| formula | symmetry | method | bulk modulus [GPa] | observed |
|---|---|---|---|---|
| ZnO | - | r²SCAN | 150 | bulk modulus 143 GPa (hexagonal, polycrystal, 293 K) |
| Sm3NbO7 | P21/c, #14 | r²SCAN | 110 | - |